DFT results

Formula & Space group & Case & Method & Result & experiment \\
\hline
Ti2Fe2Co2AlGa & P-4m2 & on the lattice of Ti2Fe2Ir2AlGa & r2SCAN meta-GGA & C33 275.5 GPa; C44 110.2 GPa; Poisson's ratio (Voigt–Reuss–Hill average) 0.178; v_L (polycrystal) 6.473 km s⁻¹; S-wave velocity of the polycrystalline material 4.049 km s⁻¹; θ_D from the mean sound velocity 562.0 K & - \\
Zr2GeC MAX phase & - & - & GGA-PBEsol & C33 266.0 GPa; C44 107.5 GPa; Poisson's ratio (Voigt–Reuss–Hill average) 0.250; v_L (polycrystal) 6.383 km s⁻¹; S-wave velocity of the polycrystalline material 3.688 km s⁻¹; θ_D from the mean sound velocity 482.4 K & - \\
KLaCl4 & P4/mmm, No. 123 & - & LDA+SOC & C33 48.02 GPa; C44 11.06 GPa; Poisson's ratio (Voigt–Reuss–Hill average) 0.305; v_L (polycrystal) 4.177 km s⁻¹; S-wave velocity of the polycrystalline material 2.212 km s⁻¹; θ_D from the mean sound velocity 246.3 K & - \\
Nb2RuAg3 & P6_3/mmc, No. 194 & - & HSE06 hybrid DFT & C33 224.4 GPa; C44 36.63 GPa; Poisson's ratio (Voigt–Reuss–Hill average) 0.420; v_L (polycrystal) 4.475 km s⁻¹; S-wave velocity of the polycrystalline material 1.662 km s⁻¹; θ_D from the mean sound velocity 217.8 K & - \\
NaScBi2O6 & R3, No. 146 & - & GGA-PBEsol & C33 126.9 GPa; C44 49.07 GPa; Poisson's ratio (Voigt–Reuss–Hill average) 0.304; v_L (polycrystal) 4.904 km s⁻¹; S-wave velocity of the polycrystalline material 2.604 km s⁻¹; θ_D from the mean sound velocity 359.0 K & - \\
TaVCo & P4/nbm & - & GGA-PBEsol & C33 377.1 GPa; C44 66.45 GPa; Poisson's ratio (Voigt–Reuss–Hill average) 0.355; v_L (polycrystal) 5.289 km s⁻¹; S-wave velocity of the polycrystalline material 2.505 km s⁻¹; θ_D from the mean sound velocity 350.4 K & - \\
Ti6N6TeS2 & P-31m, No. 162 & - & HSE06 hybrid DFT & C33 282.1 GPa; C44 96.95 GPa; Poisson's ratio (Voigt–Reuss–Hill average) 0.293; v_L (polycrystal) 7.575 km s⁻¹; S-wave velocity of the polycrystalline material 4.098 km s⁻¹; θ_D from the mean sound velocity 584.5 K & - \\
KBiF6 & R-3, No. 148 & - & GGA-PBEsol & C33 24.35 GPa; C44 5.53 GPa; Poisson's ratio (Voigt–Reuss–Hill average) 0.288; v_L (polycrystal) 2.183 km s⁻¹; S-wave velocity of the polycrystalline material 1.190 km s⁻¹; θ_D from the mean sound velocity 156.1 K & - \\
Li2TlNbO4 & I-42m, No. 121 & - & GGA-PBEsol & C33 69.46 GPa; C44 2.45 GPa; Poisson's ratio (Voigt–Reuss–Hill average) 0.414 & - \\
MoPd3Si5 & P3m1, No. 156 & - & GGA-PBEsol & C33 211.7 GPa; C44 19.34 GPa; Poisson's ratio (Voigt–Reuss–Hill average) 0.434; v_L (polycrystal) 5.244 km s⁻¹; S-wave velocity of the polycrystalline material 1.794 km s⁻¹; θ_D from the mean sound velocity 241.3 K & - \\
6H-SiC & P6_3mc, No. 186 & - & r2SCAN meta-GGA & C33 575.5 GPa; C44 174.6 GPa; Poisson's ratio (Voigt–Reuss–Hill average) 0.157; empirical-model Hv 30.61 GPa; v_L (polycrystal) 12.43 km s⁻¹; S-wave velocity of the polycrystalline material 7.932 km s⁻¹ & C33 = 560 GPa (6H), C44 = 163 GPa (6H), Poisson's ratio = 0.17 (6H), Knoop hardness = 2480 kgf/mm², or 24.32 GPa (6H), longitudinal speed of sound = 13260 m/s (6H, 300 K); SiC (phase not stated): transverse speed of sound = 7.27 km/s \\
NbWMoS6 & P3m1, No. 156 & - & rVV10 & C33 56.69 GPa; C44 14.23 GPa; Poisson's ratio (Voigt–Reuss–Hill average) 0.251 & - \\
Ta6FeSb2 & P-62m, No. 189 & - & r2SCAN meta-GGA & C33 265.4 GPa; C44 74.01 GPa; Poisson's ratio (Voigt–Reuss–Hill average) 0.331; v_L (polycrystal) 4.543 km s⁻¹; S-wave velocity of the polycrystalline material 2.283 km s⁻¹; θ_D from the mean sound velocity 291.4 K & - \\
Pd9AuSn2 & P4/mmm, No. 123 & - & GGA-PBEsol & C33 220.1 GPa; C44 65.73 GPa; Poisson's ratio (Voigt–Reuss–Hill average) 0.390; v_L (polycrystal) 4.419 km s⁻¹; S-wave velocity of the polycrystalline material 1.878 km s⁻¹; θ_D from the mean sound velocity 253.4 K & - \\
CaLaNi4As4 & P4/mmm & - & HSE12 & C33 185.9 GPa; C44 62.66 GPa; Poisson's ratio (Voigt–Reuss–Hill average) 0.276; v_L (polycrystal) 5.167 km s⁻¹; S-wave velocity of the polycrystalline material 2.875 km s⁻¹; θ_D from the mean sound velocity 374.7 K & - \\
SrCd2As2 & P-3m1, No. 164 & - & DFT-LDA & C33 94.32 GPa; C44 27.12 GPa; Poisson's ratio (Voigt–Reuss–Hill average) 0.275; v_L (polycrystal) 4.027 km s⁻¹; S-wave velocity of the polycrystalline material 2.245 km s⁻¹; θ_D from the mean sound velocity 257.2 K & - \\
Sr2IrPt3Al4 & P-4m2, No. 115 & - & r2SCAN meta-GGA & C33 149.9 GPa; C44 48.84 GPa; Poisson's ratio (Voigt–Reuss–Hill average) 0.328; v_L (polycrystal) 4.303 km s⁻¹; S-wave velocity of the polycrystalline material 2.176 km s⁻¹; θ_D from the mean sound velocity 270.3 K & - \\
Al6N5As & R3, No. 146 & - & r2SCAN meta-GGA & C33 309.8 GPa; C44 88.16 GPa; Poisson's ratio (Voigt–Reuss–Hill average) 0.254; empirical-model Hv 15.04 GPa; v_L (polycrystal) 9.229 km s⁻¹; S-wave velocity of the polycrystalline material 5.299 km s⁻¹ & - \\
LiAgBa2Te2F2 & P-4m2, No. 115 & in the LiAgPb2Te2F2 lattice & GGA-PBEsol & C33 73.70 GPa; C44 38.10 GPa; Poisson's ratio (Voigt–Reuss–Hill average) 0.323; v_L (polycrystal) 4.066 km s⁻¹; S-wave velocity of the polycrystalline material 2.078 km s⁻¹; θ_D from the mean sound velocity 249.0 K & - \\
Y2ScInN & P4/mmm, No. 123 & - & r2SCAN meta-GGA & C33 183.9 GPa; C44 80.24 GPa; Poisson's ratio (Voigt–Reuss–Hill average) 0.201; v_L (polycrystal) 5.887 km s⁻¹; S-wave velocity of the polycrystalline material 3.601 km s⁻¹; θ_D from the mean sound velocity 430.4 K & - \\
PbTa2O6 & P4/mmm, No. 123 & - & HSE06 hybrid DFT & C33 404.8 GPa; C44 63.94 GPa; Poisson's ratio (Voigt–Reuss–Hill average) 0.308; v_L (polycrystal) 6.336 km s⁻¹; S-wave velocity of the polycrystalline material 3.340 km s⁻¹; θ_D from the mean sound velocity 463.6 K & - \\
CuAl3As2S2 & P-4m2, No. 115 & in the CuAl3As2Se2 lattice & GGA-PBEsol & C33 84.56 GPa; C44 43.90 GPa; Poisson's ratio (Voigt–Reuss–Hill average) 0.231; v_L (polycrystal) 5.497 km s⁻¹; S-wave velocity of the polycrystalline material 3.253 km s⁻¹; θ_D from the mean sound velocity 382.1 K & - \\
LaTaO4 & I41/amd & - & r2SCAN meta-GGA & C33 250.3 GPa; C44 33.08 GPa; Poisson's ratio (Voigt–Reuss–Hill average) 0.359; v_L (polycrystal) 5.137 km s⁻¹; S-wave velocity of the polycrystalline material 2.411 km s⁻¹; θ_D from the mean sound velocity 317.0 K & - \\
Zr6RuRh & I4/mmm, No. 139 & - & HSE06 hybrid DFT & C33 174.9 GPa; C44 69.31 GPa; Poisson's ratio (Voigt–Reuss–Hill average) 0.299; v_L (polycrystal) 5.135 km s⁻¹; S-wave velocity of the polycrystalline material 2.749 km s⁻¹; θ_D from the mean sound velocity 336.4 K & - \\